Simulation summary

Within r2SCAN+U+rVV10, Mn$_2$Ti$_2$O$_5$Br$_2$ (I4/mmm) is found to have a m$_h$* (ab plane) of 1.7 mₑ.